DFT results

formula & case & theory & remark & E$_{coads}$ of both molecules before reaction (negative if bound) [eV] & reaction energy at infinite separation of both reactants and products [eV] & reaction energy from the separated reactants to the separated products, at the best site found [eV] & ΔE$_{rxn}$ (separated reactants → adsorbed products, before desorption) [eV] \\
\hline
hydroxylated (0001) surface of α-quartz SiO$_2$ with 9.7 geminal silanol groups nm⁻² & etch step (*O)2Si(OH)2 + HF(g) + NH3(g) → (*O)SiF(OH)2 + *OH + NH3(g) (HF breaking the Si-O back bond, with NH3 as the proton's relay), 1.44 nm² slab cell & RPBE//r2SCAN+rVV10 & not checked against measurements & -0.76 & 0.86 & 0.05 & 0.78 \\